Calculated properties

gaseous Hf(NMe2)3(OSiH3) (name: tris(dimethylamido)(siloxo)hafnium) was studied in binary-encounter-Bethe (BEB) theory on G0W0 levels//ωB97X-D3(BJ) (remark: not checked against measurements), where its 10 eV total electron ionisation (EI) cross-section equals 0.882 Å², its 12 eV total electron ionisation (EI) cross-section equals 2.33 Å², its 15 eV total electron ionisation (EI) cross-section equals 5.95 Å², its 20 eV total electron ionisation (EI) cross-section equals 14.2 Å², its 30 eV total electron ionisation (EI) cross-section equals 25.8 Å² and its 50 eV total electron ionisation (EI) cross-section equals 35.0 Å².

Within r2SCAN, the 16 non-hydroxyl O atoms (those within 4 Å of the defect) at an O vacancy holding two H (charge +2; as one H on metal and a hydroxyl; the missing O was bonded to 3 Ga; nearest metals Ga at 1.5 Å, Zn at 2.9 Å, Ga at 3.0 Å, Ga at 3.0 Å and Ga at 3.0 Å) in amorphous In-Ga-Zn-O (In:Ga:Zn = 1:4:1) (remark: not checked against measurements; a learned potential made the glass; includes a lasting rearrangement of the glass; without the cell's charged background, about 0.2 eV higher per unit of positive charge) is found to have an initial-state ⟨E_B(defect) − E_B(no defect)⟩ for the O 1s level of the same atoms of 0.17 eV.

Within rev-vdW-DF2, the RuAl(100) surface reaction AlCl3* → AlCl2* + Cl* (Al-terminated slab, 14.9 at./nm² of preadsorbed Al) (cell cross-section 1.07 nm^2) (remark: this method missed its lab check on clean surfaces' barriers; the layer is metastable) is found to have a forward barrier E_a,fwd, referenced to the adsorbed reactant of 0.33 eV and an apparent activation energy relative to the gas-phase reactant of -1.19 eV.

Within r²SCAN on r²SCAN+rVV10 geometries, intact adsorbed AlMe2Cl on amorphous Si2N2O with 1.7 NH2, 3.4 OH and 3.4 NH per nm² (coverage 0.85 per nm²) (remark: one small patch, and a learned potential made the glass; the surface is metastable, as it has a lower form) is found to have an adsorbate-induced vacuum level shift relative to the adsorbate-free surface of 0.53 eV.

near-surface diffusion of N away from the bulk in Co/Si-terminated CoSi(100) (nitrogen overlayer of 5.1 atoms/nm² (4 per cell), most loosely bound atom migrating from its most stable interstitial site in the top 2.15 Å to its most stable adsorption site, others left adsorbed) was studied in RPBE + harmonic transition-state theory on rescaled rev-vdW-DF2 geometries and vibrations (remark: not checked against measurements; magnetic, but relaxed without spin; the saddle leads to a state with a displaced host atom), where its log10 of the rate coefficient in 1/s at 200 °C equals 10.9, its log10 of the rate coefficient in 1/s at 300 °C equals 11.4 and its log10 of the rate coefficient in 1/s at 400 °C equals 11.6.

a free-standing HfO2 slab (parent phase: polar orthorhombic Pca21, orientation: (010), cation layers: 6) (polar axis c, 2×1 cell, bare, 1 Ti for Hf per 53 Å² cell, dopants in the middle layers) was studied in r²SCAN+rVV10 (remark: not checked against measurements; the k-mesh can miss a band edge), where its ionization energy of the face with the higher pre-doping vacuum level equals 8.17 eV, its ionization energy of the face with the lower pre-doping vacuum level equals 8.12 eV, its χ, face with the higher vacuum level pre-doping equals 5.23 eV, its χ at the face whose vacuum level was lower before doping equals 5.18 eV and its computed band gap (counting any surface states) equals 2.94 eV.

Within DD-RSH-CAM, Zr incorporated on the Ga sublattice in Ga3AlP4 (P-43m) (ordered phase of the alloy) (remark: this method missed its lab check) is found to have a maximum stable charge state of 1 e.

Within rev-vdW-DF2, decomposition of SiH4* to SiH3* + H* on Ru/Si-terminated RuSi(110) in the CsCl structure type, preloaded with 8.2 Cl/nm² (cell cross-section 0.97 nm^2) (remark: not checked against measurements; the surface itself rearranges; the layer rearranges into a lower form than its reference; the layer has a lower arrangement that the search missed; the search may have missed a lower arrangement of the layer) is found to have a Δ_rE for separately adsorbed species of 0.11 eV.